Computed values

At the r²SCAN level, a neutral missing aluminum atom (VAl) in B20 PtAl (P2₁3, cubic) (32-atom supercell) shows an average outward displacement of the defect's nearest neighbors of 0.008 Å and a maximum host-atom displacement Δr_max of 0.067 Å. At the GGA-PBEsol level, substitutional nitrogen on the oxygen site (NO) (site 1 of 4) in monoclinic yttrium tantalum niobium oxide Y₂TaNbO₈ (C2, monoclinic) (1-in-16 replacement) shows a total magnetic moment per cell of 1 μ_B and a highest spin magnetic moment among all atomic sites of 0.492 μ_B. At the LDA level, a (100)-oriented surface of argutite (GeO₂) (6.6 Å thick layer) (remark: doubtful: it includes the strain energy of another functional's geometry) shows a γ_surf of 1.40 J m⁻². At the HSE level, monoclinic ordered Hf₀.₅Zr₀.₅S₂ (C2/m, monoclinic) shows a calculated min. direct gap of 1.509 eV.